Simulation summary

Formula & System & Theory & Remark & Result \\
\hline
Si(100)-2×1 with the dangling bond of every dimer atom saturated by one Cl & etch step (*Ge)2(*GeCl)SiCl + HCl(g) → (*Ge)(*GeCl)SiCl2 + *GeH (HCl breaking the Si-Ge back bond; Ge in place of three of the site's Si neighbours), 1.18 nm² cell & r2SCAN+rVV10 & - & newly formed Si–Cl bond distance in the product state 2.05 Å; newly formed Ge–H bond distance in the product state 1.54 Å \\
amorphous SiO2 with 4.1 OH per nm² & etch step (*O)2SiF2 + HCl(g) + H2O(g) → (*O)SiClF2 + *OH + H2O(g) (HCl breaking the Si-O back bond, with H2O as the proton's relay; once the site has reacted with 1 HF), at a site where one Si atom starts bonded to F at 1.57, F at 1.58, O at 1.59, O at 1.61 Å, 1.45 nm² cell & r2SCAN+rVV10 & one patch of a glass that a learned potential made; one site of one small amorphous model; the surface is metastable, as it has a lower form & d(Si–Cl) of the new bond in the product 2.02 Å; d(O–H) of the new bond in the product 0.97 Å \\